HI adsorbed on Si-terminated MnP-type RhSi(011) (axes b < a < c) precovered with 8.8 I per nm², 1.58 nm² cell / rev-vdW-DF2 / intramolecular I–H bond length of the adsorbed species 1.65 Å